First-principles data

With DFT-r2SCAN, we obtain for a N(C)-N(i) pair in 4H-SiC (at the k site of C, total magnetic moment 0 μ_B for q = +2 and 1 μ_B for q = +1) (remark: the pair isn't bound at some charges; such values missed their lab check) an emission FWHM at 0 K for electron capture in charge state +2 of 0.45 eV.

Calculations on the C(O) defect in o-HfO2 (Pca21, No. 29) (O site with Hf coordination number 4 and average bond distance 2.18 Å, supercell moment 1 μB for charge +3, 0 μB for charge +2) with DFT-r2SCAN (remark: it has rearranged away from the named sites; such values missed their lab check) yield an emission FWHM at 0 K for electron capture in charge state +3 of 0.50 eV and a full width at half maximum of the emission band at 0 K for hole capture at charge +2 of 0.51 eV.